Task: estimate the DFT (PBE) result for aluminum replacing lead (AlPb) (next to 5 S and 1 Se) in Pb4S3Se (No. 65) (under +1.5% of biaxial strain in the (001) plane ({110} on the underlying cubic axes), 25% Al).
Answer: average nearest-neighbor distance at the 6-coordinate dopant site 2.774 Å and relative change in mean atomic volume -8.850 %

Q: What does DFT-LDA give for manganese replacing chromium (MnCr) (6-fold site) in Cr2F5 (No. 15) (1 in 8)?
A: The average nearest-neighbor distance at the 6-coordinate dopant site is 2.105 Å and the relative change in mean atomic volume is 0.348 %.

Q: What does DFT (PBE) give for indium replacing molybdenum (InMo) (site 2 of 2) in WMoN2 (No. 156) (25% In)?
A: The average nearest-neighbor distance at the 6-coordinate dopant site is 2.685 Å and the relative change in mean atomic volume is 6.774 %.

Q: What does DFT (PBEsol) give for Nb substituting for Ta in TaPbS2 (P63/mmc) (25% Nb)?
A: The average nearest-neighbor distance at the 6-coordinate dopant site is 2.463 Å.